According to PBEsol, RbHSe in P-1 has a highest zone-centre vibration of the computed cell of 2276 cm⁻¹.
At the PET-OMat-S (machine-learned potential) level, tetragonal NPSc2 in P4/mmm shows a highest zone-centre vibration of the computed cell of 436.9 cm⁻¹.